[r²SCAN] one nitrogen atom introduced into the amorphous Ti42Si8N50 structure, average over simulation cells, zero-point energy not included (remark: not checked against measurements; the glass itself settled at a site, which makes this unsure; a most stable site has a host atom moved to another place, and a lower one may have been missed; a learned potential made the glass): solution energy E_sol at the lowest-energy site (per atom, referenced to N2 gas) = -2.34 eV